Computed values

Q: What does PBEsol ΔSCF on r2SCAN geometries give for O on N's site next to Si on B's site in BN (F-43m) (charge 0, atom: Si with 1 O at 1.68 Å, 3 N at 1.73 to 1.91 Å and 1 B at 2.05 Å, part of the defect) (remark: such values missed their lab check; the frozen core may make Si's shifts 10 to 20% too large)?
A: The ΔEB(Si 2p) relative to Si_B (q = +1) is -1.70 eV.

Task: estimate the PBEsol ΔSCF on HSE06 geometries result for a Si atom (bonded to 1 H at 1.43 Å and 3 O at 1.61 to 1.63 Å; bonded to the added H; 1.5 Å into the amorphous SiO2 from the interface) at interstitial H (charge -1; 2.4 Å into the amorphous SiO2 from the interface) in a stack of nitrided SiO2 on 4H-SiC(11-20) (remark: atoms' shifts narrowly missed their lab check; one small model of the interface; the frozen core made Si's shifts 12% too large in test molecules).
Answer: Si 2p binding energy shift with respect to the same atom without the defect -0.58 eV, initial-state contribution to the Si 2p core-level shift relative to the same atom without the defect -0.88 eV and final-state contribution to the Si 2p core-level shift relative to the same atom without the defect 0.30 eV